formula; space group; case; theory; remark; result
CoNi2Si4; R-3m; -; MACE-MPA-0 (machine-learned potential); without LO-TO splitting; maximum zone-center phonon frequency (no LO-TO splitting) 346 1/cm
Mo2Ru3; P3m1; +1.5% uniaxial strain along [0001]; DFT (PBEsol); -; "DOS within ~0.2 eV of EF 0.918 states/eV per atom; E_strained − E_unstrained 4.605 meV per atom; σ (uniaxial, tension positive) 7.000 GPa"
Pd9NiAg2; P4/mmm, No. 123; -3% biaxial (001) strain at constant perpendicular cell length; r2SCAN meta-GGA; doubtful: the k-mesh, or the interpolation on it, may be too coarse; net magnetization 0.21 Bohr magnetons per atom
Co2IrNi3Ga2; P-4m2, No. 115; biaxial ε∥ = -0.75%, (001) plane; DFT (PBEsol); -; net magnetization 0.52 Bohr magnetons per atom
RuPd3Ge4; Pm, No. 6; -; SevenNet-l3i5 (machine-learned potential); without LO-TO splitting; maximum zone-center phonon frequency (no LO-TO splitting) 218 1/cm
Ta12AlSi5C6; P-62m, No. 189; -; PET-OMAD-S (machine-learned potential); -; B0 205 GPa
Na3GaI4; I4/mmm, No. 139; +3% [110] uniaxial strain; TASK; -; calculated smallest valence-to-conduction band gap at the same k-point 3.175 eV
IrRhZnGa; F-43m, No. 216; -; DFT (PBEsol); -; lowest ω_opt(Γ) (< 0 if imaginary) 162.2 1/cm
Hg2Zn3Se3Te2; Cm, No. 8; -; MACE-MPA-0 (machine-learned potential); -; lowest ω_opt(Γ) (< 0 if imaginary) 25.05 1/cm
TlNiAlF6; P312, No. 149; biaxial ε∥ = +3.6%, (0001) plane; RS-DDH; -; maximum site-projected spin moment 1.829 Bohr magnetons
Sr2Ni3ZnGe4; P-4m2, No. 115; -; HSE12; -; calculated band-gap energy 0.00 eV
ZnCd3STe3; P3m1; -; LAK; -; calculated smallest valence-to-conduction band gap at the same k-point 0.598 eV
RaCrS2; P4/nmm, No. 129; +4.5% biaxial (001) strain at constant perpendicular cell length; TASK; -; "DOS within ~0.2 eV of EF 0.199 states/eV per atom; near-EF spin polarization 100 %; maximum site-projected spin moment 3.877 Bohr magnetons"
C7H9NO2S; P1; at 2 GPa; HSE06+D3; -; electron band mass 1.79 mₑ
Hf3V4N7; C2/m, No. 12; -; r2SCAN meta-GGA; -; "DOS within ~0.4 eV of EF 0.289 states/eV per atom; G_VRH 146.9 GPa; aggregate Young's modulus Y (VRH) 370.6 GPa; νH 0.261; longitudinal wave speed cL in a polycrystal 6.834 km s⁻¹; polycrystalline transverse sound velocity 3.884 km s⁻¹"
HfZr4N5; I4/mmm, No. 139; biaxial ε∥ = +2.4%, (001) plane; EV93; -; DOS within ~0.2 eV of EF 0.350 states/eV per atom